TPSSh predicts that Cs2TiClBr5 (I4mm, no. 107) (in the unit cell of Cs2HfClBr5) has a computed band gap Eg of 2.52 eV. r2SCAN+rVV10 predicts that Ti2SnMoS8 (Pmm2, no. 25) has a V/N of 20.2 Å³/atom. MACE-MPA-0 (machine-learned potential) predicts that V2OH2F2 (C2/c) (+1.2% shear strain between [010] and [001]) has a strain energy of -0.024 meV/atom and a shear stress τ of 0.324 GPa. WC gives SbBPAs (R3m, no. 160) an average DOS within approximately ±0.2 eV of the Fermi level of 0.230 states/eV per atom and a ⟨vF⟩ of 12.86 10⁵ m/s. LDA gives MoCo4Pt (F-43m, no. 216) ((001) biaxial strain, ε∥ = +3%, ε⊥ = 0) an average DOS within approximately ±0.2 eV of the Fermi level of 1.619 states/eV per atom, a spin polarization around the Fermi energy of -56.88 % and a largest atomic spin magnetic moment of 0.782 Bohr magnetons. PBEsol+D3(BJ) predicts that AlGaSnBi2 (P4_2/mmc, no. 131) (remark: doubtful: it includes the strain energy of another functional's geometry) has a formation energy from the elements of 0.10 eV/atom. Stillinger-Weber (force field) predicts that ordered Cd0.6Zn0.4Se (Imm2, no. 44) has a G_VRH of 31.17 GPa, a Hill-averaged Young's modulus of 79.70 GPa, a VRH Poisson's ratio of 0.279, a longitudinal wave speed cL in a polycrystal of 4.259 km/s, an aggregate shear-wave velocity VS of 2.360 km/s and a Debye temperature (elastic) of 265.6 K. HSE12 gives Sb2As2Se3Te3 (R3m, no. 160) a computed band gap Eg of 0.50 eV.